Computed values

compound & case & functional & remark & thermochemical threshold energy at 0 K [eV] \\
\hline
gas-phase dissociative electron attachment e⁻ + SiHMe2Cl → SiHMe2 + Cl⁻ & - & CCSD(T)//ωB97X-D3(BJ) & not checked against measurements & 1.40 \\
electron-induced dipolar dissociation of gaseous VF$_5$ into F⁻ and VF$_4$⁺ & - & ωB97M-V//ωB97X-D3(BJ) & not checked against measurements & 9.78 \\
gas-phase dissociative electron attachment e⁻ + SH(NMe2) → S(NMe2)⁻ + H & - & PBE0-D3(BJ)//ωB97X-D3(BJ) & not checked against measurements & 1.75 \\
the gas-phase dissociative ionization e⁻ + Si2H5(NiPr2) → SiH3SiH2NCH(CH3)2 + iPr⁺ + 2 e⁻ & parent molecule: (diisopropylamino)disilane & B2GP-PLYP-D3(BJ)//ωB97X-D3(BJ) & not checked against measurements & 10.71 \\